First-principles data

Formula  Symmetry  System  Functional  Remark  Result
zinc blende GaP  F4̄3m, cubic  B interstitial defect (Bᵢ), each chemical potential set to the energy per atom of the pure element  HSE06  a lower state may be missing; not checked against measurements  formation energy with Fermi level in mid gap 4.20 eV; most stable charge with Fermi level in mid gap 1 e; formation energy with Fermi level at valence band top (charge +3) 2.94 eV; formation energy with Fermi level at valence band top (charge +1) 3.07 eV; formation energy with Fermi level at valence band top (charge -1) 5.99 eV
AlInP₂  P4̄m2, tetragonal  substitutional vanadium on the Al site, each chemical potential set to the energy per atom of the pure element  HSE06  a hybrid suits this metal reservoir poorly; not checked against measurements  formation energy with Fermi level in mid gap 0.49 eV; most stable charge with Fermi level in mid gap 0.00 e; formation energy with Fermi level at valence band top (charge 0) 0.49 eV; formation energy with Fermi level at valence band top (charge -1) 2.03 eV
Al₃GaP₄  P4̄3m, cubic  substitutional Sb on the Al site (Sb_{Al}), ordered compound, μ_i set to the pure elements  HSE06  not checked against measurements  formation energy with Fermi level in mid gap 3.08 eV; most stable charge with Fermi level in mid gap 2 e; formation energy with Fermi level at valence band top (charge +2) 0.77 eV; formation energy with Fermi level at valence band top (charge +1) 2.05 eV; formation energy with Fermi level at valence band top (charge 0) 3.75 eV
AlAs₈Ga₇  F4̄3m, cubic  substitutional Zn on the Al site (Zn_{Al}), ordered compound, μ_i set to the pure elements  HSE06  not checked against measurements  formation energy with Fermi level in mid gap 0.70 eV; most stable charge with Fermi level in mid gap -1 e; formation energy with Fermi level at valence band top (charge -1) 1.44 eV
LiNbO3-type LiO₃Ta  -  substitutional Be on the Li site (Be_{Li}), each chemical potential set to the energy per atom of the pure element  rev-vdW-DF2 with HSE06 band edges  not checked against measurements  formation energy with Fermi level in mid gap -0.50 eV; most stable charge with Fermi level in mid gap 1 e
alpha-GeSe  Pnma, orthorhombic  Li interstitial defect (Liᵢ), each chemical potential set to the energy per atom of the pure element  rev-vdW-DF2 with HSE06 band edges  a lower state may be missing; not checked against measurements  formation energy with Fermi level in mid gap -0.67 eV; most stable charge with Fermi level in mid gap 1 e
zinc blende AlP  F4̄3m, cubic  substitutional Ir on the Al site (Ir_{Al}), each chemical potential set to the energy per atom of the pure element  HSE06  a hybrid suits this metal reservoir poorly; not checked against measurements  formation energy with Fermi level in mid gap 2.67 eV; most stable charge with Fermi level in mid gap 0.00 e; formation energy with Fermi level at valence band top (charge +2) 1.35 eV; formation energy with Fermi level at valence band top (charge +1) 1.69 eV; formation energy with Fermi level at valence band top (charge 0) 2.67 eV; formation energy with Fermi level at valence band top (charge -1) 4.24 eV
wurtzite BeO  P6₃mc, hexagonal  Au interstitial defect (Auᵢ), each chemical potential set to the energy per atom of the pure element  rev-vdW-DF2 with HSE06 band edges  a lower state may be missing; not checked against measurements  formation energy with Fermi level in mid gap 12.47 eV; most stable charge with Fermi level in mid gap 1 e
Al8SbAs7  F-43m  Cl on Sb's site, an ordered alloy, with the pure elements as reservoirs  r2SCAN with HSE06 band edges  not checked against measurements  formation energy with Fermi level in mid gap -0.20 eV; most stable charge with Fermi level in mid gap 2 e
cubic BP  -  substitutional Au on the B site (Au_{B}), each chemical potential set to the energy per atom of the pure element  r2SCAN with HSE06 band edges  not converged with the cell's size; not checked against measurements  formation energy with Fermi level in mid gap 5.09 eV; most stable charge with Fermi level in mid gap 0.00 e
cubic SZn  -  substitutional P on the S site (P_{S}), each chemical potential set to the energy per atom of the pure element  rev-vdW-DF2 with HSE06 band edges  not checked against measurements  formation energy with Fermi level in mid gap 1.91 eV; most stable charge with Fermi level in mid gap -1 e
Dy2O3  Ia-3  interstitial K, with the pure elements as reservoirs  rev-vdW-DF2 with HSE06 band edges  a lower state may be missing; the guest's 4f shell is frozen; not checked against measurements  formation energy with Fermi level in mid gap 2.09 eV; most stable charge with Fermi level in mid gap 1 e
MgSe₄Zn₃  P4̄3m, cubic  substitutional Ca on the Mg site (Ca_{Mg}), ordered compound, μ_i set to the pure elements  HSE06  not checked against measurements  formation energy with Fermi level in mid gap -0.45 eV; most stable charge with Fermi level in mid gap 0.00 e; formation energy with Fermi level at valence band top (charge 0) -0.45 eV
B₄C  Cm, monoclinic  Au interstitial defect (Auᵢ), each chemical potential set to the energy per atom of the pure element  rev-vdW-DF2 with HSE06 band edges  a lower state may be missing; not checked against measurements  formation energy with Fermi level in mid gap 8.40 eV; most stable charge with Fermi level in mid gap 1 e
Ge₄S₃Se  P1̄, triclinic  substitutional F on the Se site (F_{Se}), ordered compound, μ_i set to the pure elements  HSE06  not checked against measurements  formation energy with Fermi level in mid gap -1.57 eV; most stable charge with Fermi level in mid gap 1 e; formation energy with Fermi level at valence band top (charge +1) -2.38 eV; formation energy with Fermi level at valence band top (charge -1) -0.26 eV
2H-MoTe₂  -  substitutional Ni on the Mo site (Ni_{Mo}), each chemical potential set to the energy per atom of the pure element  rev-vdW-DF2 with HSE06 band edges  not checked against measurements  formation energy with Fermi level in mid gap 1.96 eV; most stable charge with Fermi level in mid gap 0.00 e
Al₃N₄Y  Cm, monoclinic  substitutional Cd on the Al site (Cd_{Al}), chemically ordered alloy, 2a site, 4 N neighbors, mean bond length 1.96 Å, elemental reservoirs  r2SCAN with HSE06 band edges  not converged with the cell's size; not checked against measurements  formation energy with Fermi level in mid gap 3.42 eV; most stable charge with Fermi level in mid gap -1 e
S₃SeZn₄  P4̄3m, cubic  W interstitial defect (Wᵢ), ordered compound, μ_i set to the pure elements  HSE06  a lower state may be missing; a hybrid suits this metal reservoir poorly; not checked against measurements  formation energy with Fermi level in mid gap 5.32 eV; most stable charge with Fermi level in mid gap 2 e; formation energy with Fermi level at valence band top (charge +3) 1.28 eV; formation energy with Fermi level at valence band top (charge +2) 2.28 eV; formation energy with Fermi level at valence band top (charge +1) 4.08 eV; formation energy with Fermi level at valence band top (charge 0) 6.80 eV
rhombohedral Bi₂Se₃  -  substitutional Ca on the Bi site (Ca_{Bi}), each chemical potential set to the energy per atom of the pure element  rev-vdW-DF2 with HSE06 band edges  not checked against measurements  formation energy with Fermi level in mid gap -2.81 eV; most stable charge with Fermi level in mid gap -1 e
CdMg₃Te₄  P4̄3m, cubic  substitutional As on the Te site (As_{Te}), ordered compound, μ_i set to the pure elements  r2SCAN+rVV10 with HSE06 band edges  not checked against measurements  formation energy with Fermi level in mid gap 1.44 eV; most stable charge with Fermi level in mid gap -1 e
rhombohedral BaO₃Ti  R3m, rhombohedral  N interstitial defect (Nᵢ), growth conditions chosen to minimise the dopant's formation energy, N chemical potential -1.03 eV referenced to the element  r2SCAN with HSE06 band edges  a lower state may be missing; not checked against measurements  formation energy with Fermi level in mid gap 5.64 eV
MgO₂Zn  Pmc2₁, orthorhombic  substitutional Fe on the Mg site (Fe_{Mg}), ordered compound, μ_i set to the pure elements  r2SCAN with HSE06 band edges  not checked against measurements  formation energy with Fermi level in mid gap 2.07 eV; most stable charge with Fermi level in mid gap 1 e
sphalerite-type CdTe  -  Na interstitial defect (Naᵢ), each chemical potential set to the energy per atom of the pure element  r2SCAN+rVV10 with HSE06 band edges  a lower state may be missing; not checked against measurements  formation energy with Fermi level in mid gap -1.05 eV; most stable charge with Fermi level in mid gap 1 e
BiSbTe₃  P2/m, monoclinic  Cl interstitial defect (Clᵢ), ordered compound, μ_i set to the pure elements  rev-vdW-DF2 with HSE06 band edges  an unsure finite-size correction; a lower state may be missing; not converged with the cell's size; not checked against measurements  formation energy with Fermi level in mid gap 0.18 eV; most stable charge with Fermi level in mid gap -1 e